First-principles data

## tungsten(IV) sulfide (WS2), two-dimensional structure, biaxial in-plane strain ε = +1.5%
SCAN results
electron affinity: 4.27 eV

## Sn2Ni2TiHf in Pmn21, +1.5% isotropic strain within the (100) plane
PBE results
remark: without LO-TO splitting
highest zone-center phonon: 244 cm⁻¹

## Ni3CoB2 in Fmm2, +1.5% isotropic strain within the (001) plane
SevenNet-l3i5 (machine-learned potential) results
energy relative to the unstrained cell: 5.194 meV/atom
mean in-plane stress, positive in tension: 6.199 GPa

## Cu3Ba2YO7 in Pmmm, +1% isotropic strain within the (001) plane
PET-MAD-S 1.6 (machine-learned potential) results
energy relative to the unstrained cell: 2.626 meV/atom
mean in-plane stress, positive in tension: 3.125 GPa

## ZnMgO2 in P-4m2
MACE-MPA-0+D3(BJ) (machine-learned potential) results
volume: 12.0 Å³ per atom

## SnSi2Ge3 in P3m1, at 2 GPa
PBEsol results
density of states within about 0.2 eV of the Fermi level: 0.071 states/eV per atom

## spinel V2CuS4, at 3 GPa
PBEsol results
remark: doubtful: the run may have ended in a false, metastable or unconverged electronic or spin state
density of states within about 0.4 eV of the Fermi level: 0.847 states/eV per atom
spin polarisation near the Fermi level: 50.40 %
largest spin moment on one atom: 1.113 μB

## Hg3Ni2P10 in R3m
PBE results
magnetic moment: 0.00 μB per atom